First-principles data

[PBEsol on HSE06 geometries] zincblende BN, Mg-Si pair (Mg(B)–Si(B)), charge +1, spin 1/2, about Cs symmetry, nucleus: N with 3 B at 1.53 to 1.54 Å and 1 Mg at 1.84 Å, with the most spin: isotropic ¹⁴N hyperfine coupling a = 12.8 MHz, axial ¹⁴N hyperfine coupling b (A∥ = a + 2b) = 15.4 MHz, quadrupole coupling eQVzz/h of ¹⁴N = -0.80 MHz, net spin on the atom (in its Voronoi cell) = 0.276 electrons
[HSE06-D3(BJ)//r2SCAN+rVV10 with a ωB97M-V cluster correction] bare siloxane-terminated α-quartz SiO2(0001), reaction WF6 → WF5* + F* (dissociative adsorption), cell area 1.44 nm² (remark: r2SCAN+rVV10 missed its lab check on barriers; another bond may react more easily; may be largely strain): reverse barrier = 0.12 eV
[r²SCAN] amorphous mixed oxide of indium, gallium and zinc in the atomic proportions 4:1:1, Zn atom (bonded to 4 O; 3.86 Å from the defect) at interstitial H (charge -1; as H on metal; nearest metals Ga at 1.6 Å, Zn at 1.8 Å, In at 2.5 Å, Zn at 2.7 Å and Ga at 3.1 Å) (remark: not checked against measurements; a learned potential made the glass; usually not the lowest form at this charge; includes a lasting rearrangement of the glass; without the cell's charged background, about 0.2 eV higher per unit of positive charge; with the core hole its sign may differ): initial-state Zn 1s binding-energy shift (relative to its element's mean in the defect-free film) = 0.04 eV, initial-state Zn 1s binding-energy shift (relative to the same atom without the defect) = 0.05 eV
[r²SCAN] rutile TiO2, Pt at the Ti position, charge -2, atom: O with 2 Ti at 1.89 Å and 1 Pt at 2.05 Å, 2.1 Å from the defect (remark: the ground state's spin is unsure): Bader charge of O (ground state) = -1.06 e, change in the Bader charge of O (from the perfect crystal) = 0.11 e
[r2SCAN+rVV10] fluorinated monoclinic ZrO2(-111), with 18.0 F per nm², top Zr atom (originally bonded to 6 F; already out on the surface, 6.4 Å from its lattice site) carrying 2 CF3COO (the surface has 2 F fewer), in a rebuilt form of the surface, 1.33 nm² cell (remark: the surface has many rebuilt forms, and lower ones may exist; the surface is metastable, as it has a lower form): Bader charge of the Zr atom = 2.84 e, total Bader charge of the ligands = -1.43 e, outward displacement of the Zr atom = -0.25 Å, length of the Zr atom's shortest bond to the surface = 2.13 Å, number of the Zr atom's remaining bonds to the surface = 3
[LAK on r2SCAN geometries] amorphous In-Ga oxide (In:Ga = 2:1), In atom (neighbours O at 2.11, 2.14, 2.22, 2.25, 2.28 and 2.29 Å; nearest metal Ga at 3.14 Å; 2.23 Å from the defect) at an O vacancy (charge +2; the missing O was bonded to 2 In and 1 Ga; nearest metals In at 2.2 Å, In at 2.2 Å, Ga at 2.9 Å, In at 3.1 Å and Ga at 3.2 Å) (remark: such values missed their lab check, which had only other elements; a learned potential made the glass): quadrupole coupling C_Q of ¹¹⁵In = 185 MHz, field-gradient asymmetry η = 0.73
[HSE06] bixbyite In2O3 (space group Ia-3), Mg-Ti pair (Mg(In)–Ti(In)), charge +1, spin 1/2, on the In site with 6 O at a mean 2.18 Å and the In site with 6 O at a mean 2.19 Å, about C1 symmetry, nucleus: Ti with 6 O at 1.93 to 2.06 Å, part of the defect, 1.93 Å from the atom with the most spin (remark: transition-metal guests' couplings missed their lab check; a lower, rearranged state exists; much of the isotropic part may be the PAW potential's error; the orbital term is left out, and may be large): principal ⁴⁷Ti hyperfine value (smallest in size) = 5.56 MHz, principal ⁴⁷Ti hyperfine value (middle in size) = 5.96 MHz, principal ⁴⁷Ti hyperfine value (largest in size) = 6.25 MHz, core-polarization part of the isotropic ⁴⁷Ti hyperfine coupling = -2.76 MHz
[r2SCAN+rVV10 on rescaled rev-vdW-DF2 geometries] one S atom filling a single Si vacancy 0.4 Å beneath the Sc-terminated (010) facet of ScSi, axes labelled so that c < a < b, relaxed S sits off its lattice site (remark: the same calculation in rev-vdW-DF2 missed its lab check on pure metals): substitution energy (S taken from gaseous H2S minus H2, Si returned to solid Si) = -1.88 eV
[HSE06 on r2SCAN geometries] amorphous InZnO_x (In/Zn = 1/1), In atom (bonded to 5 O; 2.20 Å from the defect) at an O vacancy (charge +2; the missing O was bonded to 2 In and 2 Zn; nearest metals In at 2.2 Å, Zn at 2.3 Å, Zn at 2.5 Å, In at 2.7 Å and Zn at 2.9 Å) (remark: such values missed their lab check, which had only other elements; a learned potential made the glass; includes a lasting rearrangement of the glass; the sign means little, as η is near 1): quadrupole coupling C_Q of ¹¹⁵In = 314 MHz
[r²SCAN] amorphous mixed oxide of indium, gallium and zinc in the atomic proportions 3:1:2, In atom (bonded to 6 O; to 5 O without the defect; 3.94 Å from the defect) at an O vacancy (charge 0; the missing O was bonded to 4 In; nearest metals In at 2.0 Å, In at 2.1 Å, In at 2.2 Å, In at 2.6 Å and Ga at 3.5 Å) (remark: such values missed their lab check, which had only other elements; a learned potential made the glass; includes a lasting rearrangement of the glass): quadrupole coupling C_Q of ¹¹⁵In = 111 MHz, field-gradient asymmetry η = 0.76
[r2SCAN+rVV10//rev-vdW-DF2] surface reaction NH3_ads + O_ads → NH2_ads + OH_ads on Al-terminated Ni2Al3(10-11) (remark: not checked against measurements): reaction energy (each species adsorbed separately) = -0.18 eV
[r2SCAN ΔSCF on r2SCAN+rVV10 geometries] (2×2)-O/Ru(0001) (0.25 ML, hcp hollow), surface O atom (bonded to 3 Ru, and to Hf of the adsorbate; 0.1 Å above the adsorbate-free surface's top heavy atom) beside intact adsorbed Hf(NEtMe)4, adsorbed at a surface density of 0.57 × 10¹⁴ per cm² (remark: its lab check passed, but had no case like this): core-level O 1s binding energy (from the Fermi level, calibrated to one measured line) = 530.75 eV